ZrRh(110) slab in Pm3̄m | DFT-r2SCAN | work function Φ 3.82 eV
zirconium monogermanide(110) slab in Pnma | r²SCAN+rVV10 | work function Φ 3.71 eV
NaTl-type LiZn(111) slab in Fd3̄m | DFT-PBEsol | work function Φ 2.94 eV
Hf₂CuSi₂(201̄) slab in C2/m | DFT-r2SCAN | work function Φ 4.47 eV
Ni7PtSi8 in P-1, (11-2) surface, no spin | r²SCAN+rVV10 | work function Φ 5.22 eV
PtSi2 in Fm-3m, (331) surface | DFT-r2SCAN | work function Φ 4.75 eV
dinickel boride(101) slab in I4/mcm, NM calculation | RPBE | work function Φ 4.69 eV
CsCl-type FeCo(211) slab | DFT-r2SCAN | work function Φ 4.22 eV
Sc₃CuAl₃Ge₂(101̄0) slab in P6̄2m | DFT-r2SCAN | work function Φ 3.35 eV
Pr₂HgSi₂(301) slab in P4/mbm | DFT-r2SCAN | work function Φ 3.34 eV
PaHfTc2 in Fm-3m, (110) surface | r²SCAN+rVV10 | work function Φ 4.02 eV
HoNi₄In₆(100) slab in I4̄2m, NM calculation | DFT-r2SCAN | work function Φ 4.08 eV
ZrSn₂(101̄0) slab in P6₂22 | DFT-r2SCAN | work function Φ 3.86 eV
TbTi2Ga4 in I4/mmm, (112) surface | DFT-r2SCAN | work function Φ 3.91 eV
La₃Bi₂Te(105) slab in Immm | DFT-r2SCAN | work function Φ 3.06 eV
pentacopper silicide(101̄0) slab in P6̄2m | DFT-r2SCAN | work function Φ 4.71 eV
Mg₂PdCu₃(011̄2) slab in R3̄m | DFT-r2SCAN | work function Φ 4.00 eV
Mn₅Co₆Al(132) slab in Cmmm | DFT-r2SCAN | work function Φ 4.45 eV
LaNi₄Si(130) slab in Cmmm, NM calculation | DFT-r2SCAN | work function Φ 3.91 eV
Y₄TiN₄(0001) slab in R3̄m | DFT-r2SCAN | work function Φ 4.28 eV
ZrCu₄Ag(100) slab in F4̄3m | DFT-PBEsol | work function Φ 4.59 eV
Pd₄Cu₃(010) slab in C2/m | DFT-r2SCAN | work function Φ 4.67 eV
Hf₂AlSi₂(310) slab in P4/mbm | DFT-r2SCAN | work function Φ 3.91 eV
Mg₃RhSn(010) slab in Cmcm | DFT-PBEsol | work function Φ 3.48 eV